Computed values

Q: What does GGA-PBEsol give for the (0001) surface plane of hexagonal Na3Bi (space group P63/mmc, hexagonal) (slab thickness = 11.2 Å)?
A: The electron work function is 3.73 eV.

Task: estimate the WC result for the (110) surface plane of B2 GaCo (slab thickness = 8.2 Å).
Answer: electron work function 4.95 eV